Computed values

1. Sn(NMe2)4 adsorbed on α-quartz SiO2(0001) with 9.7 geminal silanols per nm², molecular adsorption, coverage 0.70 nm⁻²: r²SCAN+rVV10 (remark: at best metastable, as a reacted form is lower in r2SCAN+rVV10) slab deformation energy 0.72 eV, molecular deformation energy on adsorption 0.25 eV, interaction energy between the deformed adsorbate and the deformed surface -1.98 eV, non-local van der Waals contribution to the adsorption energy -0.58 eV
2. CH4 adsorbed on amorphous HfO2 with 6.7 F per nm², coverage 0.84 per nm², intact: r²SCAN+rVV10 (remark: one small patch, and a learned potential made the glass; the surface is metastable, as it has a lower form) slab deformation energy 0.02 eV, molecular deformation energy on adsorption 0.01 eV, interaction energy between the deformed adsorbate and the deformed surface -0.34 eV, non-local van der Waals contribution to the adsorption energy -0.15 eV, change in zero-point energy upon adsorption 0.04 eV, highest-frequency harmonic mode of the adsorbate 3157 cm^-1